Computed values

5L-MoS2 in the AbA BcB AbA CaC AcA configuration, sites lettered from the bottom, anions in capitals / HSE06 on r2SCAN+rVV10 geometries (remark: not checked against measurements) / K-valley conduction band edge Ec relative to the vacuum level on the upper side -4.218 eV / layer-projected weight of the conduction band minimum (CBM) on layer 1 from the bottom 0.00 % / layer-projected weight of the conduction band minimum (CBM) on layer 2 from the bottom 0.00 % / layer-projected weight of the conduction band minimum (CBM) on layer 3 from the bottom 0.00 % / layer-projected weight of the conduction band minimum (CBM) on layer 4 from the bottom 100 % / layer-projected weight of the conduction band minimum (CBM) on layer 5 from the bottom 0.00 %
a 5-layer stack of WSe2 in AbA BaB CbC BaB AbA stacking, sites lettered from the bottom, anions in capitals / r2SCAN+rVV10 (remark: not checked against measurements) / CBM energy at 0.53 of the distance from Γ to K, referenced to the top-surface vacuum level -3.842 eV / layer-projected weight of the conduction band minimum (CBM) on layer 1 from the bottom 9 % / layer-projected weight of the conduction band minimum (CBM) on layer 2 from the bottom 23 % / layer-projected weight of the conduction band minimum (CBM) on layer 3 from the bottom 36 % / layer-projected weight of the conduction band minimum (CBM) on layer 4 from the bottom 23 % / layer-projected weight of the conduction band minimum (CBM) on layer 5 from the bottom 9 %
5-layer stack of BN in Ab Bc Ca Ac Ba stacking, sites lettered from the bottom, anions in capitals / r2SCAN+rVV10 (remark: not checked against measurements) / CBM energy at the M point referenced to the top-surface vacuum level -1.375 eV / layer-projected weight of the conduction band minimum (CBM) on layer 1 from the bottom 3 % / layer-projected weight of the conduction band minimum (CBM) on layer 2 from the bottom 15 % / layer-projected weight of the conduction band minimum (CBM) on layer 3 from the bottom 40 % / layer-projected weight of the conduction band minimum (CBM) on layer 4 from the bottom 34 % / layer-projected weight of the conduction band minimum (CBM) on layer 5 from the bottom 8 %
5L WS2 (AbA CaC AcA CaC AbA), sites lettered from the bottom, anions in capitals / rev-vdW-DF2 with spin-orbit coupling (remark: not checked against measurements) / CBM energy at 0.53 of the distance from Γ to K, referenced to the top-surface vacuum level -4.424 eV / layer-projected weight of the conduction band minimum (CBM) on layer 1 from the bottom 9 % / layer-projected weight of the conduction band minimum (CBM) on layer 2 from the bottom 31 % / layer-projected weight of the conduction band minimum (CBM) on layer 3 from the bottom 20 % / layer-projected weight of the conduction band minimum (CBM) on layer 4 from the bottom 31 % / layer-projected weight of the conduction band minimum (CBM) on layer 5 from the bottom 9 %